gas-phase dissociative electron attachment e⁻ + AcOtBu → (CH3)3COCO + CH3⁻, parent molecule: tert-butyl acetate
functional: ωB97M-V//ωB97X-D3(BJ)
remark: not checked against measurements
thermochemical threshold energy at 0 K: 3.92 eV

gas-phase dissociative electron attachment e⁻ + Mg(OH)(OiPr) → Mg(OH) + OiPr⁻
functional: ωB97M-V//ωB97X-D3(BJ)
remark: not checked against measurements
thermochemical threshold energy at 0 K: 2.41 eV

gas-phase dissociative electron attachment e⁻ + Cu(OMe)2 → Cu(OMe)⁻ + OCH3
functional: PBE0-D3(BJ)//ωB97X-D3(BJ)
remark: not checked against measurements; the double hybrid and the other functionals disagree
thermochemical threshold energy at 0 K: 1.50 eV

the gas-phase dissociative electron attachment e⁻ + SnH3Br → SnH3⁻ + Br
functional: CCSD(T)//ωB97X-D3(BJ)
remark: not checked against measurements
thermochemical threshold energy at 0 K: 1.49 eV

gas-phase dissociative ionization e⁻ + GaMe2(nPr) → GaMe(nPr)⁺ + CH3 + 2 e⁻
functional: CCSD(T)//ωB97X-D3(BJ)
remark: not checked against measurements
thermochemical threshold energy at 0 K: 9.05 eV

the gas-phase dissociative ionization e⁻ + CuF2 → CuF⁺ + F + 2 e⁻
functional: PBE0-D3(BJ)//ωB97X-D3(BJ)
remark: not checked against measurements
thermochemical threshold energy at 0 K: 14.08 eV

the gas-phase dissociative electron attachment e⁻ + ZrCl2(NH2) → ZrCl2⁻ + NH2
functional: PBE0-D3(BJ)//ωB97X-D3(BJ)
remark: not checked against measurements
thermochemical threshold energy at 0 K: 3.18 eV

the gas-phase dissociative ionization e⁻ + BMe2(OH) → BMe2 + OH⁺ + 2 e⁻
functional: ωB97M-V//ωB97X-D3(BJ)
remark: not checked against measurements
thermochemical threshold energy at 0 K: 19.40 eV

gas-phase dissociative electron attachment e⁻ + IrCp(C2H4)2 → Ir(C2H4)2 + Cp⁻
functional: B2GP-PLYP-D3(BJ)//ωB97X-D3(BJ)
remark: not checked against measurements
thermochemical threshold energy at 0 K: 2.19 eV

dissociative electron attachment to gas-phase RuOCl yielding O⁻ and RuCl
functional: r2SCAN-D4//ωB97X-D3(BJ)
remark: not checked against measurements; a ground state's spin is unsure
thermochemical threshold energy at 0 K: 3.71 eV

gas-phase dissociative electron attachment e⁻ + AlMe2(OEt) → AlMe(OEt)⁻ + CH3
functional: PBE0-D3(BJ)//ωB97X-D3(BJ)
remark: not checked against measurements
thermochemical threshold energy at 0 K: 2.36 eV

dissociative electron attachment to gas-phase NiHBr yielding Br⁻ and NiH
functional: r2SCAN-D4//ωB97X-D3(BJ)
remark: not checked against measurements
thermochemical threshold energy at 0 K: -0.15 eV

gas-phase dissociative ionization e⁻ + GaMe(SH) → Ga(SH) + CH3⁺ + 2 e⁻
functional: B2GP-PLYP-D3(BJ)//ωB97X-D3(BJ)
remark: not checked against measurements
thermochemical threshold energy at 0 K: 10.90 eV

the gas-phase ion-pair formation e⁻ + FeCp(NH2) → Fe(NH2)⁺ + Cp⁻ + e⁻
functional: r2SCAN-D4//ωB97X-D3(BJ)
remark: not checked against measurements
thermochemical threshold energy at 0 K: 9.06 eV

gas-phase electron-impact dissociative ionization ScCl3(NH3) + e⁻ → Cl⁺ + ScCl2(NH3) + 2e⁻
functional: CCSD(T)//ωB97X-D3(BJ)
remark: not checked against measurements
thermochemical threshold energy at 0 K: 18.38 eV

gas-phase dissociative electron attachment e⁻ + TiCl4(NCMe) → TiCl3(NCMe) + Cl⁻, NCMe: acetonitrile
functional: ωB97M-V//ωB97X-D3(BJ)
remark: not checked against measurements
thermochemical threshold energy at 0 K: -0.69 eV

the gas-phase ion-pair formation e⁻ + AlBr3(C2H4) → AlBr2(C2H4)⁺ + Br⁻ + e⁻
functional: PBE0-D3(BJ)//ωB97X-D3(BJ)
remark: not checked against measurements
thermochemical threshold energy at 0 K: 7.46 eV

gas-phase dissociative electron attachment e⁻ + BEtCl2 → BCl2⁻ + C2H5
functional: ωB97M-V//ωB97X-D3(BJ)
remark: not checked against measurements
thermochemical threshold energy at 0 K: 3.04 eV

gas-phase electron-impact dissociative ionization CBr2I2 + e⁻ → Br⁺ + CBrI2 + 2e⁻
functional: B2GP-PLYP-D3(BJ)//ωB97X-D3(BJ)
remark: this method's mean absolute error is over its lab check's limit
thermochemical threshold energy at 0 K: 13.89 eV

gas-phase ionizing electron–AsOBr3 collision yielding Br + AsOBr2⁺ + 2e with the ion in a rearranged structure
functional: ωB97M-V//ωB97X-D3(BJ)
remark: not checked against measurements
thermochemical threshold energy at 0 K: 10.99 eV

gas-phase dissociative ionization e⁻ + Ru(C2Me2)(CO)4 → Ru(CO)4 + MeC≡CMe⁺ + 2 e⁻, C2Me2: 2-butyne
functional: PBE0-D3(BJ)//ωB97X-D3(BJ)
remark: not checked against measurements
thermochemical threshold energy at 0 K: 10.22 eV

gas-phase ion-pair formation e⁻ + AlMe(SiH3) → AlMe⁺ + SiH3⁻ + e⁻
functional: B2GP-PLYP-D3(BJ)//ωB97X-D3(BJ)
remark: not checked against measurements
thermochemical threshold energy at 0 K: 7.89 eV

gas-phase dissociative electron attachment e⁻ + Rh(EtCp)(cod) → Rh(cod)⁻ + EtCp, cod: 1,5-cyclooctadiene
functional: B2GP-PLYP-D3(BJ)//ωB97X-D3(BJ)
remark: not checked against measurements; a ground state's spin is unsure
thermochemical threshold energy at 0 K: 4.05 eV

the gas-phase ion-pair formation e⁻ + GeF4(OMe2) → GeF3(OMe2)⁺ + F⁻ + e⁻
functional: r2SCAN-D4//ωB97X-D3(BJ)
remark: not checked against measurements
thermochemical threshold energy at 0 K: 8.99 eV